Computed values

Q: What does r²SCAN+rVV10 on rev-vdW-DF2 geometries give for an ordered monolayer of the sulfonic acid C12H26O3S (R-SO3H → RSO3* + ½ H2, R = dodecyl) on clean Co(0001) (molecular coverage 3.81 nm⁻², 1 per periodic cell) (remark: not checked against measurements; uncertain by about 0.2 μB)?
A: The adsorption-induced change in the spin magnetic moment of the ferromagnetic slab is 0.4 μB per molecule.